Computed values

* an isolated pair of neutral Be and Cl atoms, lowest electronic state found, relative to the separate atoms: scalar-relativistic CCSD(T) (remark: not checked against measurements) interatomic potential at 0.07 Å 8844.0 eV, interatomic potential at 0.1 Å 5261.1 eV, interatomic potential at 0.125 Å 3708.2 eV, interatomic potential at 0.15 Å 2752.1 eV, interatomic potential at 0.2 Å 1685.8 eV, interatomic potential at 0.25 Å 1119.8 eV
* tetragonal strontium titanium oxide, vacancy–vacancy defect pair (V_Sr–V_O), charge +1, spin 1/2, on the O site with 4 Sr and 2 Ti at a mean 2.49 Å, about C1 symmetry, nucleus: Sr with 12 O at 2.64 to 2.96 Å, 2.94 Å from the atom with the most spin: HSE (remark: this charge is never the stable one; some of the distortion may be the host's own) ⁸⁷Sr QCC (eQV_zz/h) -19.1 MHz, asymmetry of the EFG tensor 0.73, atomic spin population (Voronoi partitioning) -0.004 electrons, s-projected spin magnetization within the atom's PAW sphere -0.001 electrons, atomic d spin population ρ_d (PAW sphere) -0.002 electrons